Calculated properties

LAK on r2SCAN geometries predicts that an O atom (bonded to 3 In and 1 Zn; 3.42 Å from the defect) at an O vacancy (charge 0; the missing O was bonded to 1 In, 1 Ga and 1 Zn; nearest metals Zn at 2.2 Å, In at 2.2 Å, Ga at 2.6 Å, Zn at 3.2 Å and Zn at 3.3 Å) in amorphous InGaZnO₄ with a low mass density of 5.53 g cm⁻³ (remark: such values missed their lab check; a learned potential made the glass; it may ionize in a larger cell) has a ¹⁷O quadrupolar coupling constant C_Q of -1.68 MHz.